DFT results

crystal; symmetry; case; functional; remark; result; experiment
AsP3; No. 8; -; rVV10; -; "density of states within about 0.2 eV of the Fermi energy 0.157 states/eV per atom; Fermi velocity averaged over the Fermi surface 4.552 10⁵ m/s"; -
Ru3Nb2Ti; No. 164; -; AM05; -; calculated E_g 0.0 eV; -
ordered Hf0.5Zr0.5Ta2; No. 216; neutral antisite Hf on the Ta sublattice (HfTa), 24-atom cell; r2SCAN; -; "average displacement of first-nearest-neighbor atoms away from the defect site 0.076 Å; maximum change in position of a host atom 0.109 Å"; -
(100) CuKFCl2 surface; No. 140; 3.5 Å film; PBEsol; -; E_surf 0.2 J m⁻²; -
(11-20) CuAuZr surface; No. 187; 13.4 Å film; r2SCAN; -; workfunction 4.3 eV; -
Ba2LaCo2TaO8; P4/mmm; neutral Co vacancy, 28-atom cell; N12-SX; -; "net spin magnetisation per cell 7.001 μ_B; largest atomic spin magnetic moment 2.452 μ_B"; -
GaF3; R-3m; -; G0W0+BSE; -; "binding energy E_bind of the lowest momentum-direct exciton 1.335 eV; n(589 nm) with excitonic effects 1.400"; GaF3 (R-3c): refractive index = 1.457 (at 589 nm)
Ga3In3N5As; No. 8; C substituting for N (CN) (site 4 of 5), 1 in 15; r²SCAN+D4; -; density of states within about 0.4 eV of the Fermi energy 0.037 states/eV per atom; -
ordered Cd0.5Hg0.5Se0.25Te0.75; No. 38; neutral antisite Te on the Cd sublattice (TeCd) (next to 2 Se and 2 Te), 32-atom cell, from the pure elements; PBEsol; -; defect formation enthalpy ΔH_f 2.4 eV; -
In3Al3PSb5; P3m1; neutral In-on-Al antisite (site 3 of 3), 36-atom cell, from the pure elements; PBEsol; doubtful: it includes the strain energy of another functional's geometry; defect formation enthalpy ΔH_f 0.1 eV; -
CaAu2In; P63/mmc; (10-10) surface, 4.1 Å film; optB88-vdW; doubtful: it includes the strain energy of another functional's geometry; E_surf 1.1 J m⁻²; -
Nb2PtS4Se2; No. 12; neutral Nb vacancy (VNb), 27-atom cell; LDA; -; density of states within about 0.4 eV of the Fermi energy 0.270 states/eV per atom; -